Computed values

## monoclinic HfO2 (space group P21/c), Cr on Hf's site, charge -2, spin 2, about C1 symmetry, nucleus: O with 3 Hf at 2.05 to 2.13 Å, 3.31 Å from the atom with the most spin
r2SCAN on HSE06 geometries results
remark: the sign means little, as η is near 1
¹⁷O quadrupolar coupling constant CQ: -0.62 MHz

## α-quartz SiO2, N at the O position (N(O)), charge +1, spin 1, about C1 symmetry, nucleus: O with 2 Si at 1.58 to 1.63 Å, 2.66 Å from the atom with the most spin
r2SCAN on HSE06 geometries results
remark: HSE06, which gave the structure, may spread the hole too far
¹⁷O quadrupolar coupling constant CQ: -4.71 MHz
site spin magnetisation (Voronoi-cell integration): 0.035 electrons